First-principles data

| crystal | space group | case | method | remark | result |
|---|---|---|---|---|---|
| the reaction MoI4(g) + 4/3 Si3H8(g) → MoSi2(s) + 2 SiI2(g) + 16/3 H2(g) | - | - | r²SCAN+rVV10//rev-vdW-DF2 | this method missed its lab check, putting depositions too far uphill | electronic reaction energy ΔEr -0.37 eV; free energy of reaction, ΔGr, at 200 °C and a partial pressure of 1 bar for each gas -3.20 eV; free energy of reaction, ΔGr, at 300 °C and a partial pressure of 1 bar for each gas -3.72 eV; free energy of reaction, ΔGr, at 400 °C and a partial pressure of 1 bar for each gas -4.25 eV |
| the reaction RhCl(PF3)* → Rh(PF3)* + Cl* on Rh(100) | - | - | harmonic transition-state theory on r²SCAN+rVV10//rev-vdW-DF2 | the same calculation in rev-vdW-DF2 missed its lab check on barriers; a ligand is bound by another atom than usual | log10 kb (s⁻¹ per site, unit coverages) at 300 °C 8.2 |
| Y2O3 (amorphous) | - | reaction Y-O + HCl → Y-Cl + H-O of one molecule with one Y-O bond, lowest value found among bonds of this type | r²SCAN+rVV10 | this method missed its lab check on reaction energies; a learned potential made the glass; the search is unsure in glasses with a metal; the attacked bond doesn't fully break; includes a lasting rearrangement of the glass; includes a settling of the glass itself | reaction energy ΔE referenced to the isolated molecule and the bare glass, negative if favorable -2.29 eV |
| c-In2O3 | - | defect pair of a substitutional Zn impurity at the In site and a substitutional C impurity at the O site, most stable configuration of each charge state | DD-r²SCAN | not checked against measurements | relaxation volume for q = +3, EF at the VBM 11.4 Å3; relaxation volume (charge state +3, electron reservoir at the CBM) 28.5 Å3; lower bound over defect orientations of the formation energy change per unit tensile biaxial strain in the (001) plane, charge +3, Fermi level at VBM -187 meV/%; largest (most positive) strain derivative of the formation energy among defect orientations, (001) biaxial tension, charge state +3, Fermi level at the valence band maximum -29 meV/%; lowest slope of formation energy vs. tensile strain among defect orientations, uniaxial stress along [110], charge +3, Fermi level at the valence band maximum -87 meV/%; maximum strain derivative of the defect formation energy over orientations, uniaxial tension along [110], charge state +3, Fermi level at the VBM 8 meV/% |
| Si diffusion in bulk Ru | - | - | RPBE | the same calculation in r2SCAN missed its lab check | migration energy of the substitutional silicon–ruthenium vacancy complex 1.64 eV |
| amorphous In-Ga oxide (In:Ga = 1:1) | - | O atom (neighbours Ga at 1.92 Å (which has 5 O), In at 2.11 Å (5 O), In at 2.23 Å (6 O), In at 2.40 Å (4 O); 2.73 Å from the defect) at an O vacancy (charge 0; the missing O was bonded to 2 In and 1 Ga; nearest metals Ga at 1.6 Å, In at 2.0 Å, In at 2.3 Å, In at 3.6 Å and In at 3.7 Å) | r²SCAN ΔSCF | not checked against measurements; a learned potential made the glass | O 1s core-level binding energy shift relative to the O average in the defect-free film 0.43 eV |
| elementary step SiH2I2* → SiHI2* + H* on the Si termination of NbSi2(10-12) at 9.1 nm⁻² Cl precoverage | - | surface cell area 1.53 nm² | RPBE//rev-vdW-DF2 | the layer has a lower arrangement that the search missed; the surface itself rearranges; counts from the reactant's rearranged layer; the top may be too high, as its layer is in a higher form than the reactant's; the search may have missed a lower arrangement of the layer; may include a further rebuilding of the surface | TS energy vs. gas-phase reactant 2.83 eV |
| 2H-MoSe2 (P63/mmc) substitutionally doped with zirconium to 6.7×10²⁰ cm⁻³ (4.17% of the molybdenum sites) | - | bulk layered host at its undoped r2SCAN+rVV10 lattice constants, regularly spaced neutral dopants, without spin-orbit effects | r²SCAN on r²SCAN+rVV10 geometries | not checked against measurements; one dopant per cell can't show mixed charge states | number of mobile holes per impurity atom 2 |
| C2H4 on W(110) bearing a (2×1) half layer of O at threefold sites | - | 0.88 intact molecules per nm² | RPBE | not checked against measurements | adsorption energy (negative if bound) -0.38 eV |
| ordered Hf0.5Zr0.5O2 | #7 | defect pair of a substitutional C impurity at the O site and a substitutional C impurity at the O site, polar orthorhombic phase, Hf and Zr in alternate (001) planes, charge -1, spin 1/2, on the O site with 2 Hf and 2 Zr at a mean 2.19 Å and the O site with 2 Hf and 2 Zr at a mean 2.19 Å, about C1 symmetry, nucleus: Zr with 6 O at 2.04 to 2.76 Å and 2 C at 2.17 to 2.21 Å, 2.21 Å from the atom with the most spin | DD-PBE0 on HSE06 geometries | hardly checked against measurements for such a metal; this charge is never the stable one; the isotropic part lacks core polarization | ⁹¹Zr dipolar hyperfine term T (A∥ = a_iso + 2T) 1.03 MHz |
| GaN | - | defect pair of a N self-interstitial and a substitutional Sc impurity at the Ga site, total spin moment of 2 μB in the +1 charge state and 1 μB in the 0 charge state | DFT-r2SCAN | from an extrapolated curve; such barriers missed their lab check, and real ones can be far lower | classical thermal barrier for electron capture from the 1D configuration-coordinate model, starting charge state +1 0.03 eV; classical thermal barrier for hole capture from the 1D configuration-coordinate model, starting charge state 0 0.00 eV |
| unterminated 4H-SiC(11-20) surface | - | B atom (in BCl2; bonded to 2 Cl, and to C of the surface) of reacted BCl3 (split into BCl2 (on C and Si) and Cl (on Si)), surface coverage 0.93 nm⁻² | r²SCAN on r²SCAN+rVV10 geometries | other products may be lower; less sure, as electrons probably drifted into a level that the hole pulls down | Bader charge on core-ionised B, counting the hole's positive charge 0.32 e; core-hole-induced increase in the adsorbate's Bader electron count (overestimates CT) 1.54 |
| β-Ga2O3(010), hydroxylated, terminal OH 5.8 nm⁻², bridging OH 5.8 nm⁻² | - | reaction O-H* + Hf(NMe2)4 → O-Hf(NMe2)3* + HNMe2 (first ligand exchange), 1.37 nm² surface cell | RPBE//r²SCAN+rVV10 | r2SCAN+rVV10 missed its lab check on barriers; a barrierless path may exist; a lower path may exist; a surface atom is also pulled from its site; other bonds change too; the path ends above the lowest product, and the step's own rise may be far lower | overall energy barrier including desorption (largest rise from any state to a later one) 1.06 eV |
| rhombohedral Bi2Se3 | - | substitutional Pt impurity at the Bi site, Δμi = 0 for all elements, relative to the elemental phases | r²SCAN+rVV10 with HSE06 band edges | not checked against measurements | formation energy ΔEf with the Fermi level at the center of the bandgap 1.15 eV; equilibrium charge state for a mid-gap Fermi level 1 e |
| reaction AlH(CH3)2* → AlH(CH3)* + CH3* on Al/Ni-terminated NiAl(110) precovered with 3.0 (EtCp) per nm² | - | surface cell area 1.64 nm² | rev-vdW-DF2 | this method missed its lab check on clean surfaces' barriers; the saddle has no imaginary mode on a rigid slab; the clean surface's cell may differ in width | coverage-induced shift of the transition-state energy from its clean-surface value, both relative to the gas phase 0.66 eV |
| ZnO | - | substitutional vanadium impurity at the Zn site, charge +1, spin 1, about C3v symmetry, nucleus: Zn with 4 O at 1.95 to 2.02 Å, 3.27 Å from the atom with the most spin, mean of 6 alike | DFT-HSE06 | - | ⁶⁷Zn quadrupolar coupling constant CQ 10.4 MHz; η_EFG 0.35; ∫(ρ↑ − ρ↓) dV over the atom's Voronoi cell 0.003 electrons; local s-channel spin population (PAW-sphere projection) 0.001 electrons; PAW-sphere p spin population of the atom 0.001 electrons |
| amorphous In-Zn-O with In:Zn = 1:2 | - | In atom (bonded to 6 O; 2.20 Å from the defect) at an O vacancy (charge +2; the missing O was bonded to 2 In and 2 Zn; nearest metals In at 2.2 Å, Zn at 2.2 Å, In at 2.3 Å, Zn at 2.8 Å and Zn at 3.4 Å) | HSE06 on r²SCAN geometries | such values missed their lab check, which had only other elements; a learned potential made the glass | ¹¹⁵In C_Q 177 MHz |
| monoclinic As2Se3 | #14 | substitutional Ni impurity at the As site, occupying 4e with 3 Se neighbours at an average 2.42 Å | DD-RSH-CAM | this charge state isn't settled | shortest Ni–Se separation, defect charge -2 2.45 angstrom; distance of the Ni atom from the lattice site, charge -2 0.37 angstrom |
| amorphous In-Ga-Zn oxide (In:Ga:Zn = 2:3:1) | - | In atom (bonded to 5 O and 1 H; to 6 O without the defect; 2.33 Å from the defect) at an O vacancy holding one H (charge +1; as H on metal; the missing O was bonded to 1 In, 2 Ga and 1 Zn; nearest metals Ga at 2.0 Å, Zn at 2.1 Å, In at 2.3 Å, Ga at 2.4 Å and Ga at 3.4 Å) | DFT-r2SCAN | not checked against measurements; a learned potential made the glass; includes a lasting rearrangement of the glass; without the cell's charged background, about 0.2 eV higher per unit of positive charge; with the core hole its sign may differ | In 1s XPS binding energy shift (initial-state approximation) referenced to the mean of all In sites in the defect-free film -0.01 eV; defect-induced initial-state shift in the In 1s binding energy of the same atom 0.23 eV |
| bilayer of MoSiGeN4 (N-Si-N-Mo-N-Ge-N from the bottom) in AbBcBbA CbBaBbC stacking | - | sites labeled bottom to top, uppercase for anions and lowercase for cations | HSE06 on r²SCAN+rVV10 geometries | not checked against measurements | theoretical band-gap energy 1.37 eV |
| surface-bound PH3 on silicon-terminated Mo5Si3(110) | - | - | detailed balance with unit sticking on rev-vdW-DF2 | this method missed its lab check on binding energies | lg(k_des/s⁻¹) at T = 200 °C 2.3; lg(k_des/s⁻¹) at T = 300 °C 4.8; lg(k_des/s⁻¹) at T = 400 °C 6.5 |
| amorphous SnO2 | - | one triplet O2 molecule, at one cell's lowest site, centred 2.3 Å from the nearest atom of the undisturbed glass, closest contact O to O 2.39 Å | r²SCAN+rVV10 | not checked against measurements; a learned potential made the glass; the search can miss sites where the gas takes an electron or reacts | ΔE_sol (free gas → dissolved state, negative if exothermic) 0.62 eV; zero-point correction to the dissolution energy 0.05 eV |
| amorphous In-Zn oxide (In:Zn = 1:3) | - | Zn atom (with a share of the trapped electrons; neighbours O at 2.00, 2.09 and 2.14 Å; nearest metal Zn at 2.47 Å; 1.85 Å from the defect) at an O vacancy holding one H (charge -1; as H on metal; the missing O was bonded to 1 In and 3 Zn; nearest metals Zn at 1.5 Å, Zn at 1.9 Å, In at 2.2 Å, Zn at 2.7 Å and Zn at 2.9 Å) | LAK ΔSCF on r²SCAN geometries | not checked against measurements; a learned potential made the glass; it may ionize in a larger cell; metals trap two of the electrons, and in HSE06 such forms are almost never as stable as charge +1; without the cell's charged background, about 0.2 eV higher per unit of positive charge | Zn 2p core-level binding energy shift relative to the Zn average in the defect-free film 0.12 eV |
| gaseous Ta(NEt)I3 | - | name: (ethylimido)triiodotantalum | binary-encounter-Bethe (BEB) theory on G0W0 levels//ωB97X-D3(BJ) | not checked against measurements | total electron impact ionisation cross-section at 10 eV 0.346 Å²; total electron impact ionisation cross-section at 12 eV 2.80 Å²; total electron impact ionisation cross-section at 15 eV 7.87 Å²; total electron impact ionisation cross-section at 20 eV 15.0 Å²; total electron impact ionisation cross-section at 30 eV 23.6 Å²; total electron impact ionisation cross-section at 50 eV 28.8 Å² |